{"formula": "amorphous SiO2 with 4.1 OH per nm²", "case": "Mo(CO)6 adsorbed on a full inhibitor layer of 2,2,6,6-tetramethyl-3,5-heptanedione (enol) (bound by Hthd + OH* → C11H19O2* + H2O; 1.4 per nm²), less one molecule per cell,, 1.45 nm² cell", "xc": "transition-state theory on ωB97M-V//r2SCAN+rVV10", "remark": "not checked against measurements; one patch of a glass that a learned potential made; the slab has a lower form; with estimated vibrations", "Arrhenius activation energy for molecular desorption (250 °C) [eV]": 0.77, "base-10 logarithm of the rate constant for desorption of the intact molecule in s⁻¹ at 150 °C": 7.2, "base-10 logarithm of the rate constant for desorption of the intact molecule in s⁻¹ at 250 °C": 9.0, "base-10 logarithm of the rate constant for desorption of the intact molecule in s⁻¹ at 350 °C": 10.1}